Crystal & Space group & Method & Remark & E_mix (ref. BaTl2Mo2O8 and BaTl2W2O8, both R-3m) [meV atom⁻¹] \\
\hline
BaTl2MoWO8 & R3m & DFT (PBEsol) & doubtful: the cell and its end members may not have kept one structure & 0.094 \\